We ran DFT (PBEsol) on tantalum arsenide (TaAs) (space group Cmcm) and found that its E_form is -0.53 eV atom⁻¹.
We ran MACE-MPA-0 (machine-learned potential) on IrBiO4 (space group C2/c) and found that its bulk modulus B is 73 GPa.
We ran HSE06 hybrid DFT on Au₂TiF₆ (space group P3̄1m) and found that its calculated min. direct gap is 2.484 eV.
We ran rVV10 on krypton (Kr) (space group Fm3̄m) (external pressure of 4 GPa) and found that its average electron effective mass is 0.35 m_e. In experiments on Kr (solid, Fm-3m) at ambient pressure, the electron mass is 0.5 m_e (from Wannier series of methyl iodide impurity, impurity absorption spectra).
When ordered ZnSe₀.₅Te₀.₅ (space group P3m1) is calculated with r2SCAN meta-GGA, the volumetric mass density is 5.467 g/cm3, the average distance from each atom to its closest neighbor is 2.512 Å, the a-axis length is 4.160 Å, the lattice constant c is 27.35 Å and the mean distance d_avg of the 4 nearest atoms from the Zn site is 2.555 Å.
When Ba₂TiSnO₆ (space group P4/mmm) (ε = +1.5% along [001], all other strain components zero) is calculated with r2SCAN meta-GGA, the average distance from each atom to its closest neighbor is 2.184 Å, the shortest Sn–neighbor distance in the first coordination shell is 2.037 Å and the maximum first-shell bond length around tin is 2.135 Å.
When Sr₃Zn₂Sn₂ (space group Immm) (+1.5% biaxial strain parallel to (001)) is calculated with r2SCAN meta-GGA, the DOS near EF (about ±0.2 eV) is 0.364 states/eV per atom, the strain energy Es is 3.058 meV atom⁻¹ and the mean in-plane stress (negative in compression) is 1.176 GPa.
When Ac₂SiI₂ (space group P3̄m1) is calculated with rMS-RPBEl, the calculated min. direct gap is 0.494 eV.
When Ru₃Co₅ (space group Pmm2) is calculated with r2SCAN meta-GGA (remark: doubtful: it includes the strain energy of another functional's geometry), the E_form is 0.18 eV atom⁻¹.
When copper(II) iodide (CuI₂) (space group C2/m) is calculated with r2SCAN meta-GGA, the DOS near EF (about ±0.2 eV) is 0.550 states/eV per atom and the Fermi-surface average of vF is 4.706 10⁵ m/s.
We ran r2SCAN meta-GGA on CaOsPtSi₂ (space group I4̄m2) and found that its DOS near EF (about ±0.2 eV) is 0.281 states/eV per atom.
When Sc₂CdGa₂ (space group P4/mbm) is calculated with r2SCAN meta-GGA (remark: doubtful), the a-axis length is 7.043 Å, the lattice constant c is 3.949 Å and the mean distance d_avg of the 4 nearest atoms from the Cd site is 2.780 Å.
We ran HSE06+D3(BJ) on SrBi₂S₄ (space group R3̄m) and found that its calculated Eg is 1.66 eV.
When ZnAlGaSe₂Te₂ (space group C2) is calculated with HSE03, the calculated Eg is 1.99 eV.
We ran DFT (PBEsol) on Mg₂NiCu (space group Fm3̄m) and found that its DOS near EF (about ±0.2 eV) is 0.423 states/eV per atom, its Fermi-surface average of vF is 7.770 10⁵ m/s, its Hill-averaged shear modulus GH is 37.78 GPa, its E_VRH is 98.96 GPa, its elastic stiffness coefficient c11 is 105.2 GPa and its elastic stiffness coefficient c12 is 77.33 GPa.
We ran optB86b-vdW on Cu₂SiSe₃ (space group Cm) (Cm-ordered, unlike-pair fraction 50%) and found that its E_form is -0.17 eV atom⁻¹.
When C16H4Br4N4 (space group P-1) (+1.2% biaxial strain in the (100) plane) is calculated with r²SCAN+D4 (remark: doubtful), the average electron effective mass is 2.76 m_e.
We ran r2SCAN meta-GGA on PdCuSn (space group P4/nmm) and found that its calculated Eg is 0.00 eV.
We ran PET-MAD-S 1.6 (machine-learned potential) on HgZn6Se7 (space group R3m) and found that its bulk modulus B is 58 GPa.
We ran r²SCAN+SOC on TaCo (space group Pnma) and found that its DOS near EF (about ±0.2 eV) is 0.565 states/eV per atom.
When Cs2NaVI6 (space group P-3m1) (+4.5% shear strain between [1-100] and [0001]) is calculated with MACE-MPA-0 (machine-learned potential), the strain energy Es is 0.824 meV atom⁻¹ and the τ is 0.122 GPa.
We ran DFT-LDA on spinel MgNi₂O₄ and found that its magnetization M is 0.29 μB/atom.
We ran SevenNet-l3i5 (machine-learned potential) on RbKBa₂Sb₂ (space group P6̄m2) and found that its softest optical mode frequency at q = 0 (negative if unstable) is 27.85 1/cm.
When chalcopyrite zinc germanium arsenide (ε = +2.4% along [100], all other strain components zero) is calculated with MACE-MPA-0 (machine-learned potential), the strain energy Es is 3.627 meV atom⁻¹ and the uniaxial normal stress (compression negative) is 2.023 GPa.